Calculated properties

We ran PBE0-D3(BJ) on r²SCAN+rVV10 geometries on the reaction Si-O + HCl → Si-Cl + H-O of one molecule with one Si-O bond in organosilicate glass (SiCOH) with one methyl group to three Si (modelled as Si30C10O55H30) (at one 1.63 Å bond picked as typical, with the attacked Si bonded to 3 O and 1 C, and the leaving O to 2 Si at an angle of 144° to the bond) (remark: the same calculation in r2SCAN+rVV10 missed its lab check on reaction energies; the glass is a bond-switching model) and found that its energy change on reaction, starting from the free gas and the gas-free glass (negative when favoured) is 1.12 eV.
We ran transition-state theory on optB88-vdW//r²SCAN+rVV10 on the reaction SiMe3(NHSiMe3) → hmds* + H* (by N-H scission, opening one of the surface's Si-O bonds; SiMe3(NHSiMe3) = hexamethyldisilazane) on amorphous SiO2 with 4.1 OH/nm² (A = 1.45 nm², P = 10 Pa) (remark: r2SCAN+rVV10 missed its lab check on sticking probabilities; one patch of a glass that a learned potential made; the adsorbed and transition states count from slightly different forms of the surface; the product can fall back, so it assumes a further step that takes 1 s; the slab has a lower form; with estimated vibrations) and found that its log10 of the net rate per site in s⁻¹ at 150 °C, ignoring competing reactions is -8.7, its log10 of the net rate per site in s⁻¹ at 250 °C, ignoring competing reactions is -9.4, its log10 of the net rate per site in s⁻¹ at 350 °C, ignoring competing reactions is -10.5 and its log10 of the net rate per site in s⁻¹ at 450 °C, ignoring competing reactions is -11.3.
When the gas-phase dissociation MoPhCl5 → MoPhCl4 + Cl is calculated with r²SCAN-D4//ωB97X-D3(BJ) (remark: not checked against measurements), the bond cleavage energy at 0 K is 1.44 eV.
We ran B2GP-PLYP-D3(BJ)//ωB97X-D3(BJ) on the gas-phase ion-pair formation e⁻ + Co(allyl)(CO) → Co(CO)⁺ + allyl⁻ + e⁻ (remark: not checked against measurements) and found that its thermochemical onset at 0 K is 9.10 eV.
We ran B3LYP-D4/C-PCM with no outer waters on Hg(C2H3O2)(H2O)3⁺ (aq) (roughly trigonal bipyramidal, singlet, ligand bound by 2 carboxyl O; ligand, in any protonation state: acetate) and found that its length of the shortest bond between Hg and a carboxyl O of the ligand is 2.142 Å, its greatest interatomic distance between mercury and a carboxyl oxygen bonded to it is 2.787 Å, its shortest Hg–O(aqua) bond length is 2.318 Å and its Hg–H2O bond length (max) is 2.399 Å.
When gaseous In(NH2)(NMe2)2 is calculated with PBE0-D3(BJ), the total dipole moment is 1.04 D, the HOMO level is -5.63 eV, the calculated HOMO–LUMO gap is 4.74 eV, the ZPE is 490.7 kJ/mol, the standard-state entropy at 298 K is 496 J/(mol K) and the strongest IR band position (harmonic) is 2954 cm^-1.
We ran LAK on r²SCAN geometries on an In atom (bonded to 6 O at 2.05 to 2.26 Å) in amorphous multicomponent oxide with In, Ga and Zn cations in a mole ratio of 4:1:1 (defect-free, melt-quenched sample 3) (remark: such values missed their lab check, which had only other elements; a learned potential made the glass) and found that its nuclear quadrupole interaction constant C_Q(¹¹⁵In) is -125 MHz.
We ran r²SCAN+rVV10 on the reaction Hf(NMe2)4 → Hf(NMe2)3* + NMe2* (Hf(NMe2)4 = tetrakis(dimethylamido)hafnium) at a full inhibitor layer of 3-hexyne (bound by hexyne + H* → C6H11*; 2.8 per nm²), less one molecule per cell, on Cu native-oxide surrogate, Cu2O(100) with 5.6 bridging OH per square nanometer (supercell area of 1.43 nm²) (remark: an unconfirmed saddle) and found that its Bader charge of the reacting Cu atom at the transition state is 0.70 e, its Bader charge of the reacting O atom at the transition state is -1.29 e, its Bader charge of the reacting Hf atom at the transition state is 2.44 e and its Bader charge of the reacting N atom at the transition state is -1.15 e.
We ran detailed balance with unit sticking on RPBE//rev-vdW-DF2 on surface-bound Al(N(CH3)2)2Cl on RuAl(100) with aluminum termination (remark: the same calculation in rev-vdW-DF2 missed its lab check on binding energies) and found that its log₁₀ of the desorption rate coefficient in s⁻¹ at 200 °C is 4.2, its log₁₀ of the desorption rate coefficient in s⁻¹ at 300 °C is 6.9 and its log₁₀ of the desorption rate coefficient in s⁻¹ at 400 °C is 8.9.
When the reaction Mo((CH3)3CN)2* → Mo(CH3C(CH2)(CH3)N)((CH3)3CN)* + H* on Mo(321) is calculated with harmonic transition-state theory on r²SCAN+rVV10//rev-vdW-DF2 (remark: the same calculation in rev-vdW-DF2 missed its lab check on barriers), the log10(kf/s⁻¹) at 200 °C is 8.5, the log10(kf/s⁻¹) at 300 °C is 9.3, the log10(kf/s⁻¹) at 400 °C is 9.8 and the log10 of the reverse rate constant in s⁻¹ at 300 °C, per site at unit coverages is -1.6.
We ran PBEsol on rescaled r²SCAN geometries on a free-standing (101) slab, 1.78 nm thick, of molybdenum disilicide in I4/mmm, tetragonal (atomic layers: 18, termination: Si on Mo (both faces), unrelaxed first interlayer spacing: 0.99 Å, temperature: 300 K, current direction: [010]) (remark: not checked against measurements) and found that its ballistic Landauer conductance per width is 8.19 G₀/nm, its ballistic Landauer conductance per cross-sectional area G/A is 0.358 ×10¹⁵ S/m², its ballistic conductance per area normalized to the bulk value is 3.04 and its fraction of bulk conductivity at the same constant scattering time is 2.07.
When the gas-phase reaction SbH2(OH) → SbH + H2O is calculated with ωB97M-V//PBE0-D3(BJ) (remark: not checked against measurements), the molar enthalpy of reaction, Δ_rH_m, at 298 K is 85.0 kJ/mol, the Gibbs free energy of reaction at 298 K and 1 bar is 47 kJ/mol, the Gibbs free energy of reaction at 500 K and 1 bar is 22 kJ/mol and the Gibbs free energy of reaction at 700 K and 1 bar is -4 kJ/mol.